bcc Mo with interstitial C at its asymmetric 48.9° Σ51 grain boundary (1 -4 0)/(-10 -2 7) (ML-potential energy ranking 10 of 123 (1 = lowest energy), solute loading 0.81 atoms per nm²) was studied in r²SCAN (remark: the solute changed the boundary's structure), where its nearest-neighbour C–Mo spacing (minimum) equals 2.07 angstrom, its net atomic charge of the C solute from Bader analysis equals -1.54 e and its carbon solute atomic volume from Voronoi tessellation equals 10.2 Å³.